Computed values

At the LAK on r²SCAN geometries level, an In atom (bonded to 5 O; 3.44 Å from the defect) at interstitial H (charge +1; as a hydroxyl; nearest metals Ga at 2.5 Å, Zn at 2.5 Å, Ga at 2.7 Å, Ga at 3.4 Å and In at 3.4 Å) in amorphous phase of InGaZnO4 (270 K/ps quench) (remark: such values missed their lab check, which had only other elements; a learned potential made the glass) shows a ¹¹⁵In C_Q of 182 MHz.